Be4ZnSe5 in I-4m2; r2SCAN; theoretical band gap 3.02 eV